First-principles data

## Zn4O3S (100) surface in I-42m, no. 121, 7.2 Å thin film
BLYP results
remark: doubtful: it includes the strain energy of another functional's geometry
γ_surf: 1.54 J m-2

## Nb5Mo4 (100) surface in I4/mmm, no. 139, 14.4 Å thin film
r2SCAN results
γ_surf: 3.44 J m-2

## RbO3 (010) surface in P21/c, no. 14, 11.3 Å thin film
r2SCAN results
remark: doubtful: it includes the strain energy of another functional's geometry
γ_surf: 0.14 J m-2

## Sr2Mg6Sn3 (10-10) surface in P-62m, no. 189, 22.4 Å thin film
PET-MAD-S 1.6 (machine-learned potential) results
γ_surf: 0.63 J m-2

## TaMo (110) surface in I4/mmm, no. 139, 8.0 Å thin film
CHGNet 0.3.0 (machine-learned potential) results
γ_surf: 2.28 J m-2

## RbAuSeS2 in C2/c, (010) surface, 12.4 Å film
r2SCAN+D4 results
γ_surf: 0.16 J m-2

## Ag2AsS3 in Imm2, (010) surface, 5.7 Å film
PBEsol results
γ_surf: 0.27 J m-2

## ordered Hf0.8Zr0.2C (100) surface in I4/m, no. 87, 14.6 Å thin film
MACE-MPA-0 (machine-learned potential) results
γ_surf: 2.62 J m-2

## KMgSbCl6 in P312, (11-20) surface, 13.4 Å film
PET-OMAD-S+D3(BJ) (machine-learned potential) results
γ_surf: 0.31 J m-2

## CaCu4Zn4 (101) surface in I4/m, no. 87, 3.8 Å thin film
LDA results
remark: doubtful: it includes the strain energy of another functional's geometry
γ_surf: 1.27 J m-2

## Tl2ZrSe3 (010) surface in P21/m, no. 11, 8.0 Å thin film
r2SCAN+rVV10 results
remark: doubtful: it includes the strain energy of another functional's geometry
γ_surf: 0.45 J m-2

## SrMg2In6 (100) surface in Immm, no. 71, 6.7 Å thin film
WC results
remark: doubtful: it includes the strain energy of another functional's geometry
γ_surf: 0.74 J m-2

## Hf4AuGeN2 (11-20) surface in P-6m2, no. 187, 8.0 Å thin film
PBEsol results
γ_surf: 2.01 J m-2

## CsPbCl2Br (100) surface in P4/mbm, no. 127, 7.7 Å thin film
HSE06 results
γ_surf: 0.10 J m-2

## Mg3PdGa2Al3 in P-62m, (10-10) surface, 17.8 Å film
rev-vdW-DF2 results
remark: doubtful: it includes the strain energy of another functional's geometry
γ_surf: 1.09 J m-2

## CaSiN2 (110) surface in I-42d, no. 122, 5.5 Å thin film
MS1 results
remark: doubtful: it includes the strain energy of another functional's geometry
γ_surf: 1.46 J m-2